| compound | symmetry | system | functional | remark | substitution energy [eV] |
|---|---|---|---|---|---|
| Zr₂Rh₂Ag | P4/mbm, no. 127 | hafnium substituting for zirconium, 1 out of 12 | DFT (PBEsol) | - | -0.04 |
| BeZn₇Te₈ | Amm2, no. 38 | mercury substituting for zinc (site 1 of 4), 1 out of 14 | MS-PBEl | doubtful: it includes the strain energy of another functional's geometry | 0.51 |